According to DFT-r2SCAN, SrMgSn2Se4 in Cmmm has a reflectance at 589 nm of 48.70 %, a refractive index at 589 nm of 3.900, an extinction coefficient at 589 nm of 2.529, a refractive index at 193 nm of 1.556 and an extinction coefficient at 193 nm of 1.834.

At the rMS-RPBEl level, HfTiP in P-62m (-1% uniaxial strain along [11-20]) shows a reflectance at 589 nm of 62.38 %, a refractive index at 589 nm of 3.005, an extinction coefficient at 589 nm of 3.989, a refractive index at 193 nm of 2.222 and an extinction coefficient at 193 nm of 2.277.

According to DFT-PBEsol, NbAg5 in P4/mmm (lattice parameters set to ZrAg5 values) has a reflectance at 589 nm of 67.54 %, a refractive index at 589 nm of 1.747, an extinction coefficient at 589 nm of 3.739, a refractive index at 193 nm of 1.064 and an extinction coefficient at 193 nm of 1.549.

At the DFT-PBEsol level, AgSnTlS3 in Cmcm (+0.8% isotropic strain within the (001) plane) shows a reflectance at 589 nm of 45.13 %, a refractive index at 589 nm of 4.491, a refractive index at 193 nm of 1.365 and an extinction coefficient at 193 nm of 1.948.

According to DFT-r2SCAN, MgHfZrAg in P4mm has a reflectance at 589 nm of 61.23 %, a refractive index at 589 nm of 3.015, an extinction coefficient at 589 nm of 3.872, a refractive index at 193 nm of 1.417 and an extinction coefficient at 193 nm of 1.812.

At the DFT-r2SCAN level, Cu7Si2 in P-3m1 (at 6 GPa) shows a reflectance at 589 nm of 40.67 %, a refractive index at 589 nm of 1.867, an extinction coefficient at 589 nm of 2.090, a refractive index at 193 nm of 1.636 and an extinction coefficient at 193 nm of 1.920.

According to DFT-r2SCAN, TaNiGe in Pnma has a reflectance at 589 nm of 50.22 %, a refractive index at 589 nm of 3.743, an extinction coefficient at 589 nm of 2.753, a refractive index at 193 nm of 2.100 and an extinction coefficient at 193 nm of 2.207.

According to DFT-PBEsol, PbS in I4/mmm has a reflectance at 589 nm of 48.17 %, a refractive index at 589 nm of 5.159, a refractive index at 193 nm of 0.918 and an extinction coefficient at 193 nm of 1.612. In the lab, PbS (Fm-3m) shows a refractive index of 4.1 (bulk).

According to MS1, Sr2HfBiO6 in P2_1/c has a reflectance at 589 nm of 23.98 %, a refractive index at 589 nm of 2.644, an extinction coefficient at 589 nm of 0.795, a refractive index at 193 nm of 2.512 and an extinction coefficient at 193 nm of 1.133.

At the DFT-PBEsol level, TiAl3 in Fm-3m shows a reflectance at 589 nm of 73.10 %, a refractive index at 589 nm of 1.732, an extinction coefficient at 589 nm of 4.276, a refractive index at 193 nm of 0.479 and an extinction coefficient at 193 nm of 2.625.

At the DFT-r2SCAN level, MoCl3 in Pm-3m (remark: doubtful: two programs disagree under PBEsol) shows a reflectance at 589 nm of 14.42 %, a refractive index at 589 nm of 0.485, an extinction coefficient at 589 nm of 0.249 and an extinction coefficient at 193 nm of 1.406.

According to DFT-r2SCAN, YAu2SnAl in P4/nmm (remark: doubtful) has a reflectance at 589 nm of 47.65 % and an extinction coefficient at 589 nm of 2.631.

At the r2SCAN+D3(BJ) level, VSn2TaTe7Se in Pm (at 2 GPa) shows a reflectance at 589 nm of 45.50 %, a refractive index at 589 nm of 2.850, an extinction coefficient at 589 nm of 2.469, a refractive index at 193 nm of 1.440 and an extinction coefficient at 193 nm of 2.196.

According to DFT-PBEsol, BeHgCuS3 in Imm2 has a reflectance at 589 nm of 19.93 %, a refractive index at 589 nm of 2.546, an extinction coefficient at 589 nm of 0.383, a refractive index at 193 nm of 2.763 and an extinction coefficient at 193 nm of 1.603.

At the DFT-r2SCAN level, PbGe2Si5 in Pmm2 (at 4 GPa) shows a reflectance at 589 nm of 42.45 %, a refractive index at 193 nm of 0.982 and an extinction coefficient at 193 nm of 2.756.

At the HSE06+BSE level, BaZrSnO5 in C2/c shows a reflectance at 589 nm of 11.81 % and a refractive index at 589 nm of 2.047.